P at an Nb site in a-Ni₆₀Nb₄₀, averaged over sites / RPBE on r2SCAN geometries (remark: not checked against measurements; a learned potential made the glass; some hops differ from the host atom's; only 1 site gave a value; sites were chosen for an easy hop of the host's atom) / binding energy to a neighbouring Nb vacancy (positive if they attract) 0.06 eV
a-InGaO (In:Ga = 1:5), O atom (bonded to 1 In and 2 Ga; 3.69 Å from the defect) at an O vacancy (charge +2; the missing O was bonded to 4 Ga; nearest metals Ga at 2.1 Å, Ga at 2.3 Å, Ga at 2.4 Å, Ga at 2.7 Å and Ga at 3.1 Å) / HSE06 on r2SCAN geometries (remark: such values missed their lab check; a learned potential made the glass; includes a lasting rearrangement of the glass) / quadrupole coupling C_Q of ¹⁷O 6.17 MHz
aqueous HCl etching of the Hf–O bond of Hf(OH)₃-OZr(OH)₃ (cluster model of doped/mixed HfO₂), 3 extra explicit H2O, [preassociated etchant] = 1 M, via initial coordination of the entering group to the metal / ωB97M-V/C-PCM//B3LYP-D4 (remark: this method missed its lab check; includes the metal's uptake of water; the metal may hold too few waters; forms with a further bridge, which can be much lower, were left out) / Gibbs energy of the second transition state relative to the separated reactants (Hf-O breaks, 25 °C) -125.5 kJ/mol
IrAl₃ (P6₃/mmc, No. 194), structure type Na₃As, tensile axis ∥ [2-1-10], other σij = 0 / r²SCAN / transverse strain (along [0001], at 1% tensile strain) 0.0 % / transverse strain (along [0001], at 2.5% tensile strain) -0.1 %
bare monoclinic HfO2(001), surface Hf atom (bonded to 4 O, and to 2 O of the adsorbate; 0.7 Å below the adsorbate-free surface's top heavy atom) beside reacted hexafluoroacetylacetone (enol) (split into C5HF6O2 (on Hf and O) and H (on O)), coverage 0.95 per nm² / r2SCAN+rVV10 (remark: the surface is metastable, as it has a lower form; other products may be lower) / shortest bond length Hf-O 1.93 Å / longest bond length Hf-O 2.22 Å / shortest bond length Hf-O (to the adsorbate) 2.02 Å / longest bond length Hf-O (to the adsorbate) 2.25 Å
oxygen vacancy in amorphous In–Sn–O (In:Sn = 1:1) / HSE06 (relaxed in HSE06) (remark: a learned potential made the glass; not checked against measurements) / standard deviation over sites of the lowest single-hop barrier (charge +2, the vacancy moves) 0.27 eV
low-density non-crystalline SiO₂, reaction Si-O + HCl → Si-Cl + H-O of one molecule with one Si-O bond, single typical site: bond length 1.62 Å, Si under attack with 4 O neighbors, departing O with 2 Si neighbors and a bond angle of 129° / rev-vdW-DF2 on r2SCAN+rVV10 geometries (remark: barely checked against measurements; the glass is a bond-switching model; probably about 0.2 eV too low, to judge by coupled cluster on molecules) / transition-state energy (relative to the free gas and the empty glass) 1.55 eV / activation barrier (from the molecule's lowest state beside the bond) 1.78 eV
glassy Ga₂O₃, O atom (bonded to 3 Ga at 1.82 to 2.02 Å), melt-quench model no. 8, without defects / r2SCAN with semicore states (remark: such values missed their lab check; a learned potential made the glass; the sign means little, as η is near 1) / quadrupole coupling C_Q of ¹⁷O -4.83 MHz